First-principles data

compound & case & functional & remark & thermodynamic threshold (T = 0 K) [eV] \\
\hline
gas-phase dissociative ionization e⁻ + HfF4(SMe2) → HfF4⁺ + Me2S + 2 e⁻ & - & B2GP-PLYP-D3(BJ)//ωB97X-D3(BJ) & not checked against measurements & 15.11 \\
gas-phase dissociative electron attachment e⁻ + MgH(OEt) → Mg(OEt)⁻ + H & - & CCSD(T)//ωB97X-D3(BJ) & not checked against measurements & 1.73 \\
the gas-phase dissociative electron attachment e⁻ + TeMe(vinyl) → TeMe⁻ + C2H3 & - & r2SCAN-D4//ωB97X-D3(BJ) & not checked against measurements & 0.87 \\
gas-phase dissociative electron attachment e⁻ + pyridine → C5H4N (SMILES [c]1ccncc1) + H⁻ & - & B2GP-PLYP-D3(BJ)//ωB97X-D3(BJ) & not checked against measurements & 4.23 \\
gas-phase dissociative ionization e⁻ + SiCl2(NHMe2) → SiCl(NHMe2) + Cl⁺ + 2 e⁻ & - & PBE0-D3(BJ)//ωB97X-D3(BJ) & not checked against measurements & 17.36 \\
gas-phase ion-pair dissociation e⁻ + WHCl$_{4}$ → WCl$_{4}$⁺ + H⁻ + e⁻ & - & B2GP-PLYP-D3(BJ)//ωB97X-D3(BJ) & not checked against measurements & 9.35 \\
gas-phase dissociative ionization e⁻ + AlMe3(OH2) → AlMe2(OH2) + CH3⁺ + 2 e⁻ & - & r2SCAN-D4//ωB97X-D3(BJ) & not checked against measurements & 13.53 \\
the gas-phase ion-pair formation e⁻ + Zr(CH2SiMe3)Cl3 → Zr(CH2SiMe3)Cl2⁺ (rearranged) + Cl⁻ + e⁻ & - & r2SCAN-D4//ωB97X-D3(BJ) & not checked against measurements & 7.45 \\
the gas-phase dissociative electron attachment e⁻ + IrF3(OH) → IrF3 + OH⁻ & - & r2SCAN-D4//ωB97X-D3(BJ) & not checked against measurements & 1.96 \\
gas-phase dissociative ionization e⁻ + NEtMe → CH3NCHCH3⁺ + H + 2 e⁻ & parent molecule: ethylmethylaminyl radical & PBE0-D3(BJ)//ωB97X-D3(BJ) & not checked against measurements & 9.85 \\
gas-phase dissociative electron attachment e⁻ + AlH(NEt2) → AlH⁻ + NEt2 & - & ωB97M-V//ωB97X-D3(BJ) & not checked against measurements & 2.19 \\
gas-phase DEA channel Nb(NH$_{2}$)$_{3}$ + e⁻ → Nb(NH$_{2}$)$_{2}$⁻ + NH$_{2}$ & - & PBE0-D3(BJ)//ωB97X-D3(BJ) & not checked against measurements & 3.53 \\
dissociation of an isolated NiCl$_{2}$(AsH$_{3}$) molecule into NiCl(AsH$_{3}$) and Cl⁻ upon capture of a free electron & - & ωB97M-V//ωB97X-D3(BJ) & not checked against measurements & -0.62 \\
gas-phase DEA channel InCl$_{3}$(NH$_{3}$) + e⁻ → InCl$_{3}$⁻ + NH$_{3}$ & - & B2GP-PLYP-D3(BJ)//ωB97X-D3(BJ) & not checked against measurements & -1.18 \\
gas-phase dissociative electron attachment e⁻ + SnH2(OMe2) → SnH2⁻ + Me2O & - & PBE0-D3(BJ)//ωB97X-D3(BJ) & not checked against measurements & -0.61 \\
gas-phase ion-pair formation e⁻ + Ge(OMe)2 → Ge(OMe)⁺ + OCH3⁻ + e⁻ & - & PBE0-D3(BJ)//ωB97X-D3(BJ) & not checked against measurements & 8.92 \\
electron-induced loss of a singly charged oxygen cation from gas-phase HO$_{2}$ leaving neutral OH and 2 free electrons & parent molecule: hydroperoxyl radical & ωB97M-V//ωB97X-D3(BJ) & not checked against measurements; unsure, as CCSD(T) disagrees & 16.66 \\
gas-phase dissociative electron attachment e⁻ + c-C2H4O → C2H3O (SMILES [CH]1CO1) + H⁻ & parent molecule: ethylene oxide & r2SCAN-D4//ωB97X-D3(BJ) & not checked against measurements & 3.52 \\
SiH$_{3}$O⁻ formation via Al atom loss upon electron attachment to gas-phase Al(OSiH$_{3}$) & - & B2GP-PLYP-D3(BJ)//ωB97X-D3(BJ) & not checked against measurements & 2.78 \\
the gas-phase dissociative ionization e⁻ + RuClBr → RuBr + Cl⁺ + 2 e⁻ & - & B2GP-PLYP-D3(BJ)//ωB97X-D3(BJ) & not checked against measurements & 16.71 \\
gas-phase dissociative electron attachment e⁻ + n-C4H10 → CH3CHCH2CH3 + H⁻ & parent molecule: butane & PBE0-D3(BJ)//ωB97X-D3(BJ) & not checked against measurements & 3.39 \\
gas-phase dissociative electron attachment e⁻ + NiCpH → NiCp⁻ + H & - & ωB97M-V//ωB97X-D3(BJ) & not checked against measurements; a ground state's spin is unsure & 2.14 \\
gas-phase ion-pair dissociation e⁻ + WOCl → WCl⁺ + O⁻ + e⁻ & - & PBE0-D3(BJ)//ωB97X-D3(BJ) & not checked against measurements & 13.95 \\
the gas-phase ion-pair formation e⁻ + AsHPh → AsH⁻ + Ph⁺ + e⁻ & - & ωB97M-V//ωB97X-D3(BJ) & not checked against measurements & 10.13 \\